Al1 Ca1 Cu2 (P6<sub>3</sub>/mmc, No. 194), neutral Cu vacancy defect, 32-atom cell, chemical potentials of the pure elements by r2SCAN+D4 -> defect formation energy 0.96 eV